Computed values

Task: estimate the vdW-DF2 result for Np<sub>2</sub>KTe<sub>6</sub> [Immm] (+3% equibiaxial strain in (001), other strain components zero).
Answer: density of states within about 0.2 eV of the Fermi energy 0.758 states/eV per atom and spin polarization near the Fermi level 75.70 %

Q: What does HSE06 give for Nb<sub>3</sub>ScC<sub>2</sub>P<sub>2</sub> [P3m1] (ε_[1-100] = +0.5%, uniaxial)?
A: The density of states within about 0.2 eV of the Fermi energy is 0.192 states/eV per atom, the elastic strain energy is 0.275 meV/atom and the uniaxial stress σ (positive in tension) is 1.373 GPa.

Task: estimate the LDA result for Mo<sub>2</sub>TiHfN<sub>2</sub> [Pm] (+2.25% shear, axes [001] and [010]).
Answer: density of states within about 0.2 eV of the Fermi energy 0.438 states/eV per atom, elastic strain energy 3.351 meV/atom and shear component of the stress tensor 3.859 GPa

Q: What does MS-B86bl give for Ge₄SSeTe₂ [Fmm2, orthorhombic]?
A: The density of states within about 0.2 eV of the Fermi energy is 0.013 states/eV per atom.

Task: estimate the PBEsol result for PtNiAl2 [Fm-3m].
Answer: density of states within about 0.2 eV of the Fermi energy 0.386 states/eV per atom, mean carrier speed at the Fermi energy 7.975 10⁵ m/s, Hill-averaged shear modulus G<sub>H</sub> 49.00 GPa, polycrystalline Young's modulus (Hill) 135.3 GPa, C<sub>11</sub> 208.2 GPa and C<sub>12</sub> 178.7 GPa

Task: estimate the PBEsol result for FeRe<sub>5</sub> [Cmmm] (remark: doubtful: two programs disagree under PBEsol).
Answer: density of states within about 0.2 eV of the Fermi energy 0.934 states/eV per atom and largest atomic spin magnetic moment 0.725 μB

Q: What does PBEsol give for SrAu2Sn2 [P4/nmm] (remark: doubtful)?
A: The density of states within about 0.2 eV of the Fermi energy is 0.429 states/eV per atom.

Task: estimate the PBEsol result for InB<sub>3</sub>P<sub>3</sub>As [Cm] (at p = 4 GPa).
Answer: density of states within about 0.2 eV of the Fermi energy 0.076 states/eV per atom